Simulation summary

[rev-vdW-DF2] CHCCHCCH(ads) on Ru(0001): shortest bond from adsorbate C to surface Ru = 2.03 Å, longest C-H bond length within the adsorbate = 1.10 Å, longest C-C bond length within the adsorbate = 1.43 Å